Computed values

Q: What does transition-state theory on optB88-vdW//r²SCAN+rVV10 give for the reaction aniline → NHPh* + H* (by N-H scission, opening one of the surface's Si-O bonds) on amorphous SiO2 with 4.1 OH per nm² (1.45 nm² cell, gas at 10 Pa) (remark: r2SCAN+rVV10 missed its lab check on sticking probabilities; one patch of a glass that a learned potential made; the slab has a lower form; with estimated vibrations)?
A: The log k (base 10, k in s⁻¹) for the surface reaction from the adsorbed state at 250 °C is -5.3.

Task: estimate the transition-state theory on optB88-vdW//r²SCAN+rVV10 result for the reaction [C5H7O2]* + MoO2Cl2 → Cl* + [C5H7O2]MoO2Cl* at a full inhibitor layer of acetylacetone (enol) (bound by Hacac → C5H7O2* + ½ H2; 2.7 per nm²) on clean (110) surface of tungsten (1.48 nm² surface unit cell, gas-phase pressure of 10 Pa) (remark: not checked against measurements; an unconfirmed saddle; the top may be a constrained point on the way into the layer; with estimated vibrations).
Answer: log k (base 10, k in s⁻¹) for the surface reaction from the adsorbed state at 400 °C 3.4